amorphous Ga-Zn mixed oxide with a molar Ga-to-Zn ratio of 1:1, Ga atom (bonded to 4 O; 3.40 Å from the defect) at an O vacancy (charge 0; the missing O was bonded to 1 Ga and 2 Zn; nearest metals Ga at 1.4 Å, Zn at 1.5 Å, Zn at 1.8 Å, Ga at 3.3 Å and Ga at 3.4 Å); r²SCAN (remark: not checked against measurements; a learned potential made the glass; with the core hole its sign may differ); initial-state contribution to the Ga 1s binding energy shift from the average over Ga atoms in the defect-free film: 0.12 eV; Ga 1s BE shift (initial state only, same atom, defective minus pristine): 0.02 eV
amorphous In-Ga-Zn oxide (In:Ga:Zn = 3:1:1), Ga atom (bonded to 5 O; 3.38 Å from the defect) at an O vacancy with one H 2.9 Å away (charge -1; as H on metal; the missing O was bonded to 2 In, 1 Ga and 1 Zn; the metals nearest to the vacant site are Ga at 1.4 Å, In at 2.0 Å, In at 2.2 Å, Zn at 2.4 Å and Ga at 3.2 Å); r²SCAN (remark: not checked against measurements; a learned potential made the glass; the structure isn't a minimum in HSE06; it may ionize in a larger cell; metals trap two of the electrons, and in HSE06 such forms are almost never as stable as charge +1; without the cell's charged background, about 0.2 eV higher per unit of positive charge; with the core hole its sign may differ); initial-state contribution to the Ga 1s binding energy shift from the average over Ga atoms in the defect-free film: 0.03 eV; Ga 1s BE shift (initial state only, same atom, defective minus pristine): 0.04 eV
amorphous In-Ga-Zn oxide (In:Ga:Zn = 2:3:1), Ga atom (bonded to 5 O; 3.06 Å from the defect) at an O vacancy holding two H (charge 0; as two H on metals; the missing O was bonded to 1 In and 2 Ga; nearest metals In at 1.9 Å, Ga at 2.0 Å, Ga at 2.5 Å, Ga at 3.2 Å and Ga at 3.6 Å); r²SCAN (remark: not checked against measurements; a learned potential made the glass; includes a lasting rearrangement of the glass; with the core hole its sign may differ); initial-state contribution to the Ga 1s binding energy shift from the average over Ga atoms in the defect-free film: 0.32 eV; Ga 1s BE shift (initial state only, same atom, defective minus pristine): -0.01 eV
amorphous In-Ga-Zn-O (In:Ga:Zn = 1:4:1), Ga atom (bonded to 4 O; 2.67 Å from the defect) at interstitial H (charge +1; as a hydroxyl; nearest metals Zn at 2.5 Å, Ga at 2.5 Å, Ga at 2.6 Å, Zn at 2.6 Å and Ga at 2.7 Å); r²SCAN (remark: not checked against measurements; a learned potential made the glass; without the cell's charged background, about 0.2 eV higher per unit of positive charge; with the core hole its sign may differ); initial-state contribution to the Ga 1s binding energy shift from the average over Ga atoms in the defect-free film: -0.26 eV; Ga 1s BE shift (initial state only, same atom, defective minus pristine): 0.25 eV